{"formula": "titania", "sg": "#62", "case": "under biaxial strain of +3% in the (001) plane, other dimensions fixed", "measured": "unstrained TiO2 (anatase, I41/amd): hole mass = 0.8 m_e", "xc": "PBE", "remark": "doubtful", "direction-averaged hole mass mh (harmonic mean) [m_0]": 2.444}
{"formula": "TaVSe5", "sg": "#6", "case": "under biaxial strain of +1% in the (001) plane", "xc": "PBE+D3(BJ)", "remark": "doubtful: the gap is so narrow that the bands may be inverted", "direction-averaged hole mass mh (harmonic mean) [m_0]": 1.432}